First-principles data

According to PBE0@PBE, ordered In0.375Ga0.25Al0.375P (Cm) (biaxial ε∥ = +0.75%, (001) plane) has a theoretical band gap of 2.77 eV.
At the PBE0@PBE level, Ga2AlPAs2 (P3m1) (uniaxial ε_[0001] = +2.4%, ε⊥ = 0) shows a theoretical band gap of 2.03 eV.
According to DFT-PBEsol, WIrO6 (tungsten iridium oxide) (P4/mmm) (uniaxial ε_[001] = +2.4%, ε⊥ = 0) has a theoretical band gap of 0.00 eV.
At the PBE0@PBE level, GeZnO2 (R-3m) shows a theoretical band gap of 2.08 eV.